DFT results

crystal  symmetry  system  functional  remark  result
Nb2Ru4TiAl  P4/mmm  2 + 2 superlattice  TASK  doubtful: the average over energy may be far from the value at the Fermi level itself, and can even change the other way  density of states within about 0.4 eV of the Fermi level 0.587 states/eV per atom
Tl2Ag2SeS  P4mm  1 + 1 superlattice  rev-vdW-DF2  doubtful: the gap is so narrow that the bands may be inverted  mean electron mass 0.15 electron masses
SrAu₂Sn₂  P4/nmm  -  PET-MAD-S 1.6 (machine-learned potential)  -  volume 25.2 Å³ per atom
Ni₂SnTe₂  -  nanosheet, two layers, turned 180°, Te over Ni  PBEsol+DMFT  -  largest lasting moment of a d shell in the paramagnet 0.050 μB; largest instantaneous moment of a d shell 0.976 μB; mass enhancement of the quasiparticles 1.170